HfZr2Ga2 in P4/mbm, (100) surface, 10.8 Å film; optB88-vdW; density of states within about 0.2 eV of the Fermi energy: 1.265 states/eV per atom
Au5Sb3 (gold antimonide) in Pmm2, No. 25, P_Sb (site 1 of 3), 1 in 12; DFT (r2SCAN) (remark: doubtful); substitution energy: 0.06 eV
wurtzite GaP in P63mc, Co substituting for Ga, 1 in 18; DFT-PBEsol (remark: doubtful: the moment doesn't fit the electron count, so bands are partly filled on this k-mesh); net spin magnetization integrated over the cell: 1.251 Bohr magnetons; highest spin magnetic moment among all atomic sites: 0.807 Bohr magnetons
MgPtAs (magnesium platinum arsenide) in F-43m, No. 216, (110) slab, 6.4 Å film; DFT-PBEsol; workfunction: 4.35 eV
TiRu5Si4 (titanium ruthenium silicide) in P4/mmm, No. 123, (101) slab, 11.5 Å film; DFT (LDA); workfunction: 4.34 eV
InGa4AlSb6 in Cm; DFT-PBEsol; mean atomic volume: 29.5 Å³ per atom
Mo3B2 (molybdenum boride) in P4/mbm, No. 127, Mg_Mo (6-fold site), 16.7% Mg; LAK; density of states within about 0.4 eV of the Fermi energy: 0.308 states/eV per atom
PdHg intermetallic in P213, No. 198, (001) slab, 5.2 Å film; DFT (r2SCAN); workfunction: 4.44 eV